Within transition-state theory on ωB97M-V//PBE0-D3(BJ), the gas-phase reaction ZnMe(StBu) → ZnMe(SH) + Me2C=CH2 (remark: not checked against measurements) is found to have a log10(k∞/s⁻¹) at 200 °C of -12.0, a log10(k∞/s⁻¹) at 300 °C of -7.3 and a log10(k∞/s⁻¹) at 400 °C of -4.1.
Within ωB97X-D3(BJ), gaseous Zr(NEt2)4⁻ (doublet, anion of: tetrakis(diethylamido)zirconium) (remark: more diffuse functions might bind the anion more; the ion is at best metastable) is found to have a distance from the Zr centre to the nearest ligand N atom of 2.141 Å, a largest Zr–N separation between centre and ligand of 2.149 Å, a smallest angle between two Zr–N bonds at the same Zr atom of 101 deg and a ∠(N–Zr–N)_max of 118 deg.
the aqueous cleavage of the Ga-N bond of Ga(OH)2(H2O)-NHGa(OH)2(H2O) (a cluster model of GaN) by oxalic acid (3 further explicit waters, etchant at 1 mol/L, a path on which the metal first binds the new group) was studied in r2SCAN-D4/SMD//B3LYP-D4 (remark: this method missed its lab check; the change with temperature is unreliable; rough, as its top isn't a saddle; the metal has fewer neighbors than in many solids, so may react far more easily than its film; the metal may hold too few waters; ωB97M-V's barriers on metals are below measured ones; forms with a further bridge, which can be much lower, were left out), where its per-bond log10 TST rate (rate in s⁻¹) for 1 M etchant at T = 80 °C equals 3.6.
Within r2SCAN+rVV10, a substrate-free Hf0.5Zr0.5O2 film with a thickness of 2 cation layers, cut parallel to the (001) plane of the polar Pca21 crystal (polarization along c, alternating Hf and Zr planes, 1 F⁻ adsorbed on the positive surface and as many O replaced by F on the negative surface per 26 Å² cell) (remark: not checked against measurements; it may have no barrier to the lower form; rough, as the bare film leaves this phase; only metastable) is found to have an energy change relative to the clean slab per surface charge pair added, with HF uptake and H2O release (negative if favourable) of -1.642 eV.